Simulation summary

formula & symmetry & functional & net magnetic moment μ [μB/atom] \\
\hline
AlSiN$_{2}$H & Pca2$_{1}$ & DFT (PBE) & 0.0 \\
RbAgUS$_{3}$ (rubidium silver uranium sulfide) & Cmcm & DFT (r2SCAN) & 0.3 \\
Y-Au-In compound Y$_{2}$AuIn & Fm$\bar{3}$m & DFT (r2SCAN) & 0.0 \\
LiB3O5 & Pna21 & DFT (r2SCAN) & 0.0 \\